Calculations on electron carriers in cubic InAuHf (space group No. 216) with HSE06+SOC yield a thermopower at 600 K for a doping level of 1e+18 cm⁻³ of -415 μV/K, a thermopower at 600 K for a doping level of 1e+19 cm⁻³ of -377 μV/K, a thermopower at 600 K for a doping level of 1e+20 cm⁻³ of -193 μV/K and a thermopower at 600 K for a doping level of 1e+21 cm⁻³ of -63 μV/K.
Calculations on Mg2SnSiAs4 (space group I-4) with r2SCAN+SOC yield an intrinsic σ/τ along the a axis at 900 K of 0.00048 ×10¹⁸ per Ω m s and an intrinsic c-axis conductivity per unit relaxation time (σ$_c$/τ) at T = 900 K of 0.00046 ×10¹⁸ per Ω m s.
With r2SCAN+SOC, we obtain for electron carriers in rhombohedral DyTlSe$_2$ (space group No. 166) a thermopower at 600 K for a doping level of 1e+18 cm⁻³ of -747 μV/K, a thermopower at 600 K for a doping level of 1e+19 cm⁻³ of -549 μV/K, a thermopower at 600 K for a doping level of 1e+20 cm⁻³ of -353 μV/K and a thermopower at 600 K for a doping level of 1e+21 cm⁻³ of -169 μV/K.
Calculations on orthorhombic W$_2$ZrO$_8$ (space group No. 31) with r2SCAN yield a position of the strongest infrared absorption band of 730 cm⁻¹, an intensity of the strongest infrared line of 2991 km/mol, a total intensity of the IR-active modes of 14366 km/mol and a maximum polar LO phonon wavenumber of 1037 cm⁻¹.